First-principles data

| Formula | Symmetry | Method | Result |
|---|---|---|---|
| Na2ScInSi4O12 | C2 | r2SCAN | Sc 3d orbital occupancy per atom 1.2; DOS-weighted average of E − E_VBM over occupied Sc 3d states -2.67 eV; In 5s orbital occupancy per atom 0.5; DOS-weighted average of E − E_VBM over occupied In 5s states -5.32 eV; In 5p orbital occupancy per atom 0.7; DOS-weighted average of E − E_VBM over occupied In 5p states -3.55 eV |
| Li3Fe2(PO4)3 | P21/c | HSE06 | calculated minimum vertical gap between the valence and conduction bands 3.97 eV |